Computed values

a free-standing (111) film of 5 cation layers cut from cubic (Fm-3m) ZrO2, with 2 H2O taken up on each face per 45 Å² cell by r²SCAN+rVV10 (remark: not checked against measurements; the film left that phase as it relaxed, and what it became depends on the search) => surface excess energy per unit area relative to the parent crystal and gaseous H₂O at 0 K, averaged over both sides 0.146 J/m², total energy referenced to the bulk monoclinic (P21/c) crystal and isolated H₂O molecules at T = 0 K 178.8 meV per cation
isolated slab with 2 metal-atom layers built from bulk ferroelectric Pca21 Hf₀.₅Zr₀.₅O₂ in the (111) orientation, spontaneous polarization along c, Hf/Zr/Hf/Zr plane sequence, bare slab by r²SCAN+rVV10 (remark: not checked against measurements; includes the effect of the field from its faces' net charge) => surface excess energy per unit area relative to the parent crystal, averaged over both sides 1.530 J/m², ΔE vs. bulk monoclinic (P21/c) 1122.2 meV per cation
free-standing cubic (P4̄3m) HfO₂(111) slab with 5 cation layers, with 4 adsorbed H₂O per face in a 44 Å² surface unit cell by LDA on r²SCAN+rVV10 geometries (remark: not checked against measurements; the film left that phase as it relaxed, and what it became depends on the search) => surface excess energy per unit area relative to the parent crystal and gaseous H₂O at 0 K, averaged over both sides -0.649 J/m², total energy referenced to the bulk monoclinic (P21/c) crystal and isolated H₂O molecules at T = 0 K -52.0 meV per cation
free-standing (0001) film of 4 cation layers cut from hexagonal (P-3m1) La2O3, indexed with a = 3.9 Å, b = 3.9 Å, c = 6.1 Å, (2×2) slab, each surface with 5 adsorbed H₂O per 53 Å² by r²SCAN on r²SCAN+rVV10 geometries (remark: not checked against measurements; the film left that phase as it relaxed, and what it became depends on the search; the phase may yet survive in DFT) => surface excess energy per unit area relative to the parent crystal and gaseous H₂O at 0 K, averaged over both sides -1.051 J/m², energy relative to the bulk hexagonal (P-3m1) phase and free H2O at 0 K -438.1 meV per cation
free-standing wurtzite (P6_3mc) GaN(101̄0) slab with 2 cation layers, zero adsorbate coverage by HSE06 on r²SCAN+rVV10 geometries (remark: not checked against measurements; the film left that phase as it relaxed, and what it became depends on the search) => surface excess energy per unit area relative to the parent crystal, averaged over both sides 1.521 J/m², energy difference ΔE relative to the bulk P63mc wurtzite polymorph 784.4 meV per cation, magnitude of the vacuum-level offset between the two faces 0.00 eV
a free-standing (0001) film of 4 cation layers cut from wurtzite (P63mc) ZnO, bare, faces named by its polarization as cut by LDA on r²SCAN+rVV10 geometries (remark: not checked against measurements; the film left that phase as it relaxed, and what it became depends on the search) => surface excess energy per unit area relative to the parent crystal, averaged over both sides 1.120 J/m², energy difference ΔE relative to the bulk P63mc wurtzite polymorph 315.9 meV per cation, vacuum-level shift on going from the negatively to the positively polarised face 0.00 eV
a free-standing (0001) film of 6 cation layers cut from wurtzite (P63mc) AlN, bare by r²SCAN+rVV10 (remark: not checked against measurements; unsure, as the film's gap is nearly or fully closed in r2SCAN+rVV10; includes the effect of the field from its faces' net charge; it may have no barrier to the lower form; only metastable) => surface excess energy per unit area relative to the parent crystal, averaged over both sides 4.002 J/m², energy difference ΔE relative to the bulk P63mc wurtzite polymorph 693.8 meV per cation, energy relative to the most stable structure found for this film 120 meV per cation